First-principles data

Within vdW-DF-cx, an As atom occupying a Se lattice site (site 3 of 5) in ordered Hf0.4Zr0.6Se2 (P-1, no. 2) (site fraction 1/20) (remark: doubtful: it includes the strain energy of another functional's geometry) is found to have a substitution energy of 1.9 eV. Within optB86b-vdW, the (100) surface of MgAg2GeSe4 (I-4) (14.8 Å film) (remark: doubtful: it includes the strain energy of another functional's geometry) is found to have a γ_surf of 0.6 J m⁻². Within r2SCAN+SOC, a neutral vacancy on the Y sublattice in Y2FeAl4Ge2 (I4/mmm, no. 139) (36-atom host supercell, chemical potentials taken from the elemental phases) (remark: doubtful: it includes the strain energy of another functional's geometry) is found to have a formation energy E_f of 3.7 eV. the InGaAsSb (010) surface (Cm, no. 8) (film thickness 10.8 Å) was studied in LDA, where its calculated direct band gap equals 0.607 eV.